Calculated properties

We ran hybrid DFT (HSE06) on a Mn-for-Ta substitution in orthorhombic Ta3N5 (8f Wyckoff site, 6 N neighbours, mean distance 2.09 Å) (remark: a further charge may be stable; this method missed its lab check) and found that its maximum stable charge state is 1 e.
When an Er-for-Pb substitution in tetragonal PbTiO3 (No. 99) is calculated with r2SCAN with HSE06 band edges (remark: a further charge may be stable; this method missed its lab check), the maximum stable charge state is 1 e and the lowest charge state that is stable is 0.00 e.
When a Bi-for-Ge substitution in cristobalite-like GeSe2 (No. 122) is calculated with hybrid DFT (HSE06) (remark: this method missed its lab check), the maximum stable charge state is 1 e and the lowest charge state that is stable is -1 e.
We ran r2SCAN with HSE06 band edges on Ag on B's site in Al7BN8 (Cm) (an ordered alloy) and found that its maximum stable charge state is 1 e and its lowest charge state that is stable is -2 e.